DFT results

- GeSiH2 (space group P213), (211) surface: r2SCAN (remark: may be polar) E_surf 0.73 J/m^2
- orthorhombic In₂Tl₄Se₅ (space group Pna2₁), (1 1 0) slab: r2SCAN+rVV10 E_surf 0.38 J/m^2
- Ti3BO (space group Cmcm), (130) surface: r2SCAN E_surf 2.04 J/m^2
- orthorhombic ordered MoFeGe₀.₂₅Si₀.₇₅ (space group Pmn2₁), (1 1 0) slab, spin-unpolarized: PBEsol E_surf 2.69 J/m^2
- orthorhombic Fe₃Mo₄Si₅ (space group Amm2), (0 1 1) slab: r2SCAN E_surf 2.04 J/m^2
- tetragonal Co₄Mo₃MgGe₄ (space group I4̄2m), (1 1 2) slab, spin-unpolarized: r2SCAN+rVV10 (remark: may be polar) E_surf 2.46 J/m^2
- hexagonal Ga₃Ni₄Mn₃La₂ (space group P6/mmm), (112̄0) slab: r2SCAN E_surf 1.41 J/m^2
- hexagonal Ti₂MgSe₃ (space group P6₃/mmc), (101̄4) slab: r2SCAN (remark: perhaps lowered by a distortion) E_surf 0.69 J/m^2